First-principles data

With PBE, we obtain for FeCoB (0 1 0) in Pbcm, #57 (t_film = 10.1 Å) an average nearest-neighbor distance of 2.059 angstrom, an extent of the slab's atomic coordinates along the surface normal of 9.058 angstrom and a smallest interatomic separation of 1.869 angstrom.
Calculations on TaV2Nb3N6 (10-10) in P-62m, #189 (t_film = 8.7 Å) with PBE yield an average nearest-neighbor distance of 2.075 angstrom, an extent of the slab's atomic coordinates along the surface normal of 7.186 angstrom and a smallest interatomic separation of 1.943 angstrom.
Calculations on a sheet of SnGeSe2 in P21/m (2 layers) with rev-vdW-DF2 yield an average nearest-neighbor distance of 2.633 angstrom, a vertical height h between the lowest and highest atoms of 8.417 angstrom and an average interlayer distance d of 5.748 angstrom.
With PBEsol, we obtain for BaTa2O6 (1 0 0) in Pbam, #55 (t_film = 6.1 Å) an average nearest-neighbor distance of 1.988 angstrom, an extent of the slab's atomic coordinates along the surface normal of 5.326 angstrom and a smallest interatomic separation of 1.830 angstrom.
Calculations on ordered NiGe0.5Si0.5 (1 0 0) in P21, #4 (t_film = 9.3 Å) with PBE yield an average nearest-neighbor distance of 2.352 angstrom, an extent of the slab's atomic coordinates along the surface normal of 8.187 angstrom and a smallest interatomic separation of 2.273 angstrom.
Calculations on SrVN2 (0 1 0) in P21/c, #14 (t_film = 11.0 Å) with PBEsol yield an average nearest-neighbor distance of 1.962 angstrom, an extent of the slab's atomic coordinates along the surface normal of 9.635 angstrom and a smallest interatomic separation of 1.706 angstrom.
With PBEsol, we obtain for Mo3InSe3 (0001) in P63/m, #176 (t_film = 6.7 Å) an average nearest-neighbor distance of 2.630 angstrom, an extent of the slab's atomic coordinates along the surface normal of 4.512 angstrom and a smallest interatomic separation of 2.455 angstrom.
Calculations on a two-dimensional crystal of NbSe2Br2 in P-1, #2 (1-layer slab) with PBE+D3(BJ) yield an average nearest-neighbor distance of 2.544 angstrom, a vertical height h between the lowest and highest atoms of 4.373 angstrom, a lattice constant a of 6.617 angstrom and a b lattice parameter of 11.65 angstrom.
Calculations on a (110)-oriented slab of RhPd (around 8 Å thick, {100} surface in the parent cubic setting, substitutional Fe on the outermost Pd sites) with PBEsol yield an average nearest-neighbor distance of 2.579 angstrom, a vertical height h between the lowest and highest atoms of 5.638 angstrom and a dNN between a substituted site and the rest of the film of 2.549 angstrom.
With PBEsol, we obtain for ordered CdS0.5Se0.5 (1 1 0) in P4/mmm, #123 (t_film = 5.5 Å) an average nearest-neighbor distance of 2.656 angstrom, an extent of the slab's atomic coordinates along the surface normal of 3.257 angstrom and a smallest interatomic separation of 2.574 angstrom.
With PBE+D3(BJ), we obtain for a two-dimensional crystal of MoSTe in R3m, #160 (layer count 5) an average nearest-neighbor distance of 2.516 angstrom, a vertical height h between the lowest and highest atoms of 28.77 angstrom and an average interlayer distance d of 6.344 angstrom.
Calculations on a two-dimensional crystal of CdI2-type HfSe2 (layer count 4) with PBE+D3(BJ) yield an average nearest-neighbor distance of 2.668 angstrom, a vertical height h between the lowest and highest atoms of 21.41 angstrom and an average interlayer distance d of 6.080 angstrom.
Calculations on InScS3 (10-10) in P63/mmc, #194 (t_film = 10.8 Å) with PBE yield an average nearest-neighbor distance of 2.522 angstrom, an extent of the slab's atomic coordinates along the surface normal of 9.472 angstrom and a smallest interatomic separation of 2.385 angstrom.
With PBEsol, we obtain for α-cristobalite SiO2 (0 0 1) (t_film = 8.8 Å) an average nearest-neighbor distance of 1.587 angstrom, an extent of the slab's atomic coordinates along the surface normal of 7.849 angstrom and a smallest interatomic separation of 1.518 angstrom.
With PBE+D3(BJ), we obtain for a two-dimensional crystal of 1T-TaS2 (layer count 2) an average nearest-neighbor distance of 2.467 angstrom, a vertical height h between the lowest and highest atoms of 8.899 angstrom and an average interlayer distance d of 5.808 angstrom.
With r²SCAN+D3(BJ), we obtain for a two-dimensional crystal of SnF4 in I4/mmm, #139 (layer count 3) an average nearest-neighbor distance of 1.952 angstrom, a vertical height h between the lowest and highest atoms of 11.51 angstrom and an average interlayer distance d of 3.875 angstrom.
With PBEsol, we obtain for NiZnInBi (11-20) in P3m1, #156 (t_film = 4.3 Å) an average nearest-neighbor distance of 2.510 angstrom, an extent of the slab's atomic coordinates along the surface normal of 2.994 angstrom and a smallest interatomic separation of 2.478 angstrom.
Calculations on CdZnSeTe (11-20) in P3m1, #156 (t_film = 8.6 Å) with PBEsol yield an average nearest-neighbor distance of 2.499 angstrom, an extent of the slab's atomic coordinates along the surface normal of 6.833 angstrom and a smallest interatomic separation of 2.368 angstrom.
With PBEsol, we obtain for ordered GeS0.5Te0.5 (11-20) in R3m, #160 (t_film = 6.0 Å) an average nearest-neighbor distance of 2.483 angstrom, an extent of the slab's atomic coordinates along the surface normal of 4.164 angstrom and a smallest interatomic separation of 2.216 angstrom.
With PBEsol, we obtain for TaW2Mo3 (0 1 0) in Cmm2, #35 (t_film = 4.5 Å) an average nearest-neighbor distance of 2.572 angstrom, an extent of the slab's atomic coordinates along the surface normal of 2.343 angstrom and a smallest interatomic separation of 2.495 angstrom.
Calculations on Ti2NbAl3 (10-10) in P-3m1, #164 (t_film = 7.8 Å) with PBEsol yield an average nearest-neighbor distance of 2.654 angstrom, an extent of the slab's atomic coordinates along the surface normal of 6.662 angstrom and a smallest interatomic separation of 2.609 angstrom.
Calculations on orthorhombic Ag3Sn (1 0 0) (t_film = 9.6 Å) with PBEsol yield an average nearest-neighbor distance of 2.903 angstrom, an extent of the slab's atomic coordinates along the surface normal of 7.299 angstrom and a smallest interatomic separation of 2.884 angstrom.
Calculations on In2Te5 (1 0 0) in I4/m, #87 (t_film = 4.0 Å) with PBEsol yield an average nearest-neighbor distance of 2.815 angstrom, an extent of the slab's atomic coordinates along the surface normal of 2.998 angstrom and a smallest interatomic separation of 2.776 angstrom.
Calculations on ordered CoGe0.5Si0.5 (1 0 0) in C2/m, #12 (t_film = 5.8 Å) with PBE yield an average nearest-neighbor distance of 2.326 angstrom, an extent of the slab's atomic coordinates along the surface normal of 4.335 angstrom and a smallest interatomic separation of 2.264 angstrom.
Calculations on HfSiC2 (11-20) in P3m1, #156 (t_film = 6.7 Å) with LDA yield an average nearest-neighbor distance of 1.893 angstrom, an extent of the slab's atomic coordinates along the surface normal of 5.306 angstrom and a smallest interatomic separation of 1.782 angstrom.
Calculations on Ga2AlP3 (11-20) in P3m1, #156 (t_film = 7.7 Å) with PBEsol yield an average nearest-neighbor distance of 2.332 angstrom, an extent of the slab's atomic coordinates along the surface normal of 6.237 angstrom and a smallest interatomic separation of 2.318 angstrom.
With PBE, we obtain for a (101) film of MnGa (about 9 Å thick ({111} on the underlying cubic axes), with Al for the outermost Ga) an average nearest-neighbor distance of 2.623 angstrom, a vertical height h between the lowest and highest atoms of 6.809 angstrom and a dNN between a substituted site and the rest of the film of 2.643 angstrom.
With PBE, we obtain for the (001) surface of orthorhombic PtSi in Pnma (12.0 Å film) an average nearest-neighbor distance of 2.420 angstrom, an extent of the slab's atomic coordinates along the surface normal of 11.02 angstrom and a smallest interatomic separation of 2.379 angstrom.
Calculations on a two-dimensional crystal of HfPtSe3Te in Pm, #6 (layer count 2) with PBE+D3(BJ) yield an average nearest-neighbor distance of 2.589 angstrom, a vertical height h between the lowest and highest atoms of 9.897 angstrom and an average interlayer distance d of 6.162 angstrom.
With r²SCAN, we obtain for the (100) surface of MgZn4O5 in C2/m (13.0 Å film) an average nearest-neighbor distance of 2.004 angstrom, an extent of the slab's atomic coordinates along the surface normal of 11.98 angstrom and a smallest interatomic separation of 1.847 angstrom.
With PBEsol, we obtain for the (010) surface of PtNiGeSi in P21/m (7.1 Å film) an average nearest-neighbor distance of 2.308 angstrom, an extent of the slab's atomic coordinates along the surface normal of 5.645 angstrom and a smallest interatomic separation of 2.237 angstrom.
Calculations on a two-dimensional crystal of ordered In0.5Ga0.5Se in P63mc, #186 (1-layer slab) with PBE+D3(BJ) yield an average nearest-neighbor distance of 2.572 angstrom, a vertical height h between the lowest and highest atoms of 5.127 angstrom and a lattice constant a of 3.891 angstrom.